First-principles data

Crystal; Symmetry; Case; Functional; Remark; Result
glassy InGaZnO4; -; "O atom (bonded to 1 Ga and 3 Zn; to 1 Ga and 2 Zn without the defect; 2.62 Å from the defect) at an O vacancy holding one H (charge -1; as H on metal; the missing O was bonded to 2 Ga and 1 Zn; nearest metals In at 2.0 Å, In at 2.1 Å, In at 2.4 Å, Ga at 2.8 Å and Ga at 3.5 Å)"; DFT (r2SCAN); "such values missed their lab check; a learned potential made the glass; it may ionize in a larger cell; metals trap two of the electrons, and in HSE06 such forms are almost never as stable as charge +1; the sign means little, as η is near 1"; "C_Q(¹⁷O) -2.48 MHz; asymmetry parameter of the nuclear quadrupole interaction 0.93"
W impurity in the Σ19 (116)[1-10] symmetric tilt boundary of bcc molybdenum; -; segregant areal density 1.63 nm^-2; RPBE; "the same calculation in r2SCAN missed its lab check; the solute's site lies off the boundary plane"; segregation energy at the most stable site, relative to the most stable site in bulk Mo (negative = bound) 0.00 eV
Cp adsorbed on Ir(111); -; -; rev-vdW-DF2; -; "Bader net charge Q_ads -0.08 e; adsorption-induced work function change at a coverage of one adsorbate per 1.03 nm² -1.07 eV; highest unscaled harmonic adsorbate frequency ω_max 3101 cm-1"
crystalline SnF4; I4/mmm; etch reaction SnF4(s) + pyridine(g) → SnF4(py)(g) (py = pyridine); RPBE//r2SCAN+rVV10; only r2SCAN+rVV10 has a lab check's verdict; overall reaction energy per atom removed -0.59 eV
hydroxylated rutile SnO2(110), with 4.7 terminal OH and 4.7 bridging OH per nm²; -; band of the O-H stretch of weakly hydrogen-bonded OH bonded to Sn (6 modes per cell), simulation cell of 1.3 nm²; DFT-PBEsol; not checked against measurements; per-cell infrared absorption intensity for light polarized normal to the surface 60 km/mol
Si(110):H with one H on every top-layer Si atom, after uptake of 4.8 HF per nm²; -; cell area 1.25 nm²; r2SCAN+rVV10; "a rebuilt layer, which a real surface needn't reach; from a provisional projection"; "mean ICOHP per H–Si bond, added H with 1 Si neighbours -6.05 eV; mean H-Si bond order (ICOBI) for added H bonded to 1 Si 0.95"
a shorted capacitor of polar (Pca21) Hf0.5Zr0.5O2 (001) between N-ended VN(111) electrodes; -; 8 cation planes thick, ordered alloy, rock-salt VN strained to fit the film, abrupt single-domain model, polarization counted from cubic fluorite; LDA on r2SCAN+rVV10 geometries; "not checked against measurements; an electrode reconstructed; sensitive to spin"; through-thickness electric field in the film (positive along P, negative against it) 5.4 MV/cm
amorphous Ga-Zn oxide (Ga:Zn = 1:1); -; O atom (bonded to 1 Ga and 2 Zn at 1.86 to 1.93 Å), defect-free, quenched sample 2; LAK on r2SCAN geometries; "such values missed their lab check; a learned potential made the glass"; C_Q(¹⁷O) 4.41 MHz
gas-phase reaction Si(NMe2)3(NEt2) → Si(NHEt)(NMe2)3 + C2H4; -; -; transition-state theory on ωB97M(2)//PBE0-D3(BJ); not checked against measurements; "log10 of the high-pressure-limit rate constant in s⁻¹ at 200 °C -18.8; log10 of the high-pressure-limit rate constant in s⁻¹ at 300 °C -13.2; log10 of the high-pressure-limit rate constant in s⁻¹ at 400 °C -9.3"
gaseous InEt2Cl; -; name: chlorodiethylindium; r2SCAN-D4//ωB97X-D3(BJ); not checked against measurements; "IP_vert 8.63 eV; ionization energy (adiabatic) 8.02 eV; AEA 0.95 eV; anion vertical electron detachment energy (VEDE) 1.76 eV"
monoclinic HfO2; -; C dopant on an O site neighboring a C dopant on an O site, charge -2, at a 4-fold site of O and a 3-fold site of O, C1 symmetry, local vibrational mode: the highest of 2, mainly a stretch of C-C; PBEsol at r2SCAN's lattice; its lab check passed, but had no case like this; harmonic vibrational wavenumber 984 cm-1
clean W(110) surface; -; "reaction [S]* + Hf(NMe2)4 → NMe2* + [S]Hf(NMe2)3* (Hf(NMe2)4 = tetrakis(dimethylamido)hafnium) at a full inhibitor layer of benzenethiol (bound by PhSH → C6H5* + S* + ½ H2; 2.0 per nm²), 1.48 nm² surface unit cell, gas-phase pressure of 10 Pa"; transition-state theory on rev-vdW-DF2//r2SCAN+rVV10; "not checked against measurements; an unconfirmed saddle; with estimated vibrations"; lg(k/s⁻¹) for the reaction starting from the adsorbed state, 250 °C -7.5